First-principles data

When B2 YAu in Pm-3m is calculated with r2SCAN, the near-Fermi-level density of states (DOS, window half-width ≈ 0.2 eV) is 0.524 states/eV per atom, the mean Fermi velocity ⟨vF⟩ is 6.873 10⁵ m/s, the free-carrier plasma energy averaged over all directions is 5.540 eV and the ⟨ρλ⟩ (orientational average) is 12.20 10⁻¹⁶ Ω m².

We ran PBEsol on InVNAs in P3m1 (remark: doubtful) and found that its near-Fermi-level density of states (DOS, window half-width ≈ 0.2 eV) is 0.858 states/eV per atom and its mean Fermi velocity ⟨vF⟩ is 3.426 10⁵ m/s.

When rocksalt titanium monocarbide is calculated with vdW-DF-cx, the near-Fermi-level density of states (DOS, window half-width ≈ 0.2 eV) is 0.149 states/eV per atom.

We ran LDA on TiAlN in I-4m2 and found that its near-Fermi-level density of states (DOS, window half-width ≈ 0.2 eV) is 0.676 states/eV per atom.

When face-centered cubic metallic lead (P = 4 GPa) is calculated with LDA, the near-Fermi-level density of states (DOS, window half-width ≈ 0.2 eV) is 0.466 states/eV per atom and the mean Fermi velocity ⟨vF⟩ is 14.95 10⁵ m/s.

When Nb2C in P-3m1 is calculated with PBEsol, the near-Fermi-level density of states (DOS, window half-width ≈ 0.2 eV) is 0.479 states/eV per atom, the GH is 57.06 GPa, the modulus of elasticity (Hill average) is 158.3 GPa, the C11 is 427.9 GPa, the C12 is 152.8 GPa and the C13 is 128.6 GPa.

We ran PBE on C11b TaNi2 and found that its near-Fermi-level density of states (DOS, window half-width ≈ 0.2 eV) is 0.436 states/eV per atom and its mean Fermi velocity ⟨vF⟩ is 4.193 10⁵ m/s.

When B2 rhodium aluminide is calculated with rev-vdW-DF2, the near-Fermi-level density of states (DOS, window half-width ≈ 0.2 eV) is 0.274 states/eV per atom, the mean Fermi velocity ⟨vF⟩ is 5.084 10⁵ m/s, the free-carrier plasma energy averaged over all directions is 4.886 eV and the ⟨ρλ⟩ (orientational average) is 17.04 10⁻¹⁶ Ω m².

When ordered In0.5Ga0.5P in P4/mmm is calculated with PBE+SOC, the near-Fermi-level density of states (DOS, window half-width ≈ 0.2 eV) is 0.542 states/eV per atom.

When A15 trivanadium silicide in Pm-3n is calculated with PBEsol, the near-Fermi-level density of states (DOS, window half-width ≈ 0.2 eV) is 1.526 states/eV per atom, the C11 is 247.2 GPa, the C12 is 189.7 GPa and the C44 is 54.07 GPa. Experiment gives it a C11 of 287.3 GPa (A15, single crystal, 298 K), a C12 of 120.9 GPa (A15, single crystal, 298 K) and a C44 of 81 GPa (A15).

When germanium-I (P = 3 GPa) is calculated with PBE, the near-Fermi-level density of states (DOS, window half-width ≈ 0.2 eV) is 0.014 states/eV per atom.

We ran LDA+SOC on PtCu2Al in Fm-3m and found that its near-Fermi-level density of states (DOS, window half-width ≈ 0.2 eV) is 0.324 states/eV per atom and its mean Fermi velocity ⟨vF⟩ is 9.819 10⁵ m/s.